Q: What does PBEsol+DMFT give for Fe$_{3}$GeRh$_{4}$ [P4/mmm, No. 123] (at 8 GPa)?
A: The theoretical energy band gap is 0.0 eV.

Task: estimate the r2SCAN result for ordered Ga$_{0.6}$Al$_{0.4}$P$_{0.4}$Sb$_{0.6}$ [R3m, No. 160] (remark: without LO-TO splitting).
Answer: highest Γ-point phonon frequency 424 cm-1

Task: estimate the r2SCAN result for Ga$_{2}$Ru [Fddd, No. 70] (biaxially strained by -2% in the (100) plane).
Answer: mean atomic volume 14 Å3/atom

Q: What does HSE06+BSE give for HfThCl8 [I-4m2] (remark: doubtful)?
A: The lowest direct exciton binding energy is 0.811 eV and the refractive index at λ = 589 nm from the Bethe–Salpeter equation is 2.172.

Q: What does r2SCAN give for Br$_{6}$RbScSn [P312, No. 149]?
A: The mean atomic volume is 39 Å3/atom.

Task: estimate the PET-OMat-S (machine-learned potential) result for Bi$_{2}$S$_{4}$Sr [Cmcm, No. 63].
Answer: formation energy from the elements -0.9 eV per atom

Task: estimate the r2SCAN result for Mg2Cd4S3Se3 [P3m1].
Answer: lowest optical-branch frequency at the BZ center (negative for an imaginary mode) 24.42 cm-1, direction-averaged optical dielectric constant 5.173 and long-wavelength index of refraction (isotropic average) 2.275

Q: What does HISS give for MgHgZn2S4 [P-4m2]?
A: The mean atomic volume is 22 Å3/atom.